First-principles data

Compound & Symmetry & System & Theory & Calculated band gap [eV] & measured \\
\hline
Mg$_{4}$HgSeTe$_{4}$ & Imm2, #44 & - & HSE06 hybrid DFT & 2.18 & - \\
IrCo$_{2}$Ni$_{2}$Al$_{5}$(110) surface & P4mm, #99 & t$_{film}$ = 6.1 Å & HSE06 hybrid DFT & 0.00 & - \\
Cu3Ag2Cd & Cmmm & - & r2SCAN meta-GGA & 0.00 & - \\
HfNb$_{2}$Sn & P2$_{1}$/m, #11 & - & HSE12s & 0.00 & - \\
Sb4O2S2TeSe & Cm & - & DFT-LDA & 0.56 & - \\
ZnGeWO$_{6}$ & P$\bar{3}$1c, #163 & - & HSE06 hybrid DFT & 3.77 & - \\
Co$_{2}$Al$_{3}$(10$\bar{1}$1) surface & R$\bar{3}$m, #166 & t$_{film}$ = 7.1 Å & HSE12 & 0.00 & - \\
BaNi2Ga2 & I4/mmm & (100) surface, 6.2 Å film & HSE06 hybrid DFT & 0.00 & - \\
CoAgSb$_{2}$ & P$\bar{3}$m1, #164 & - & PBEsol+DMFT & 0.00 & - \\
RuCo2Ni2Al5 & P4mm & (110) surface, 8.2 Å film & HSE06 hybrid DFT & 0.00 & - \\
ScAlCl$_{6}$ & R3, #146 & free-standing 2D crystal, thickness of 2 layers & HSE06 hybrid DFT & 5.36 & - \\
Sr6NiPt & P312 & - & PBEsol+DMFT & 0.00 & - \\
MoPt$_{3}$Cu$_{2}$ & P4/mmm, #123 & - & DFT-LDA & 0.00 & - \\
La$_{2}$SbSe & R$\bar{3}$m, #166 & - & HSE06 hybrid DFT & 0.00 & - \\
Ta$_{2}$RuNiSi$_{2}$(11$\bar{2}$0) surface & R3m, #160 & t$_{film}$ = 8.1 Å & HISS & 0.19 & - \\
NiPtPd$_{4}$Tl$_{2}$ & Cmmm, #65 & - & r2SCAN meta-GGA & 0.00 & - \\
Sc$_{4}$Bi$_{4}$TeSe$_{3}$ & I4mm, #107 & - & HSE06 hybrid DFT & 0.00 & - \\
RhAuIn4 & P4/mmm & (101) surface, 3.7 Å film & GGA-PBEsol & 0.00 & - \\
Co$_{5}$Si(101) surface & P4/mmm, #123 & t$_{film}$ = 9.9 Å & DFT-LDA & 0.00 & - \\
KAgF$_{5}$(100) surface & C2/m, #12 & t$_{film}$ = 8.5 Å & GGA-PBEsol & 0.00 & - \\
iron monosilicide(110) surface & Pm$\bar{3}$m, #221 & t$_{film}$ = 17.4 Å & HSE06 hybrid DFT & 0.00 & bulk FeSi (P213): band gap 0.04 eV (approximate, correlated semiconductor, low-temperature gap) \\
ZrVGe(001) surface & I4/mmm, #139 & t$_{film}$ = 7.2 Å & PBEsol+DMFT & 0.00 & - \\
LaYIrGa & Amm2 & (010) surface, 4.2 Å film & HISS & 0.00 & - \\
MgCd$_{2}$Y$_{3}$PtCu$_{2}$ & Amm2, #38 & - & DFT-LDA & 0.00 & - \\
CrAlSe$_{3}$ & Cmc2$_{1}$, #36 & free-standing 2D crystal, 1 layer thick & MVS & 0.82 & - \\
Ag$_{5}$Al$_{4}$(100) surface & I4/mmm, #139 & t$_{film}$ = 8.7 Å & r2SCAN+rVV10 & 0.00 & - \\
HfZrW$_{2}$C$_{4}$(010) surface & C2/m, #12 & t$_{film}$ = 6.3 Å & HSE06 hybrid DFT & 0.00 & - \\
Co$_{2}$PtTe$_{6}$ & P$\bar{3}$1m, #162 & - & EV93 & 0.00 & - \\
Ca$_{3}$ScTi$_{2}$O$_{9}$ & P$\bar{3}$m1, #164 & - & GGA-PBEsol & 0.00 & - \\
SrCaCr$_{2}$O$_{8}$(100) surface & I$\bar{4}$m2, #119 & t$_{film}$ = 3.7 Å & r2SCAN+rVV10 & 3.20 & - \\
CuGa$_{3}$As$_{2}$Te$_{2}$ & P$\bar{4}$m2, #115 & - & HSE06 hybrid DFT & 0.90 & - \\
La4Br5Cl & C2/m & - & r2SCAN meta-GGA & 0.00 & - \\